[r2SCAN meta-GGA] interstitial O near the interface of SiO2 on Si(111), 0.4 Å into the Si from interface 2, bonded to 2 Si at charge 0 (remark: one site in one model; shallow levels aren't counted): equilibrium charge state for any Fermi level position in the Si gap = 0.00 e